DFT results

Q: What does HSE06+D3(BJ) give for As substituting for Se (site 3 of 4) in Hf2ZrSnSe8 (P2/m) (1 in 16)?
A: The calculated width of the largest electronic gap close to EF is 0.223 eV and the calculated energy gap between occupied and unoccupied states is 0.000 eV.

Q: What does r2SCANh give for Hg substituting for In in Ba2InSbO6 (Fm-3m) (1 in 4) (remark: doubtful)?
A: The calculated width of the largest electronic gap close to EF is 1.337 eV and the net spin magnetisation per cell is 1 μ_B.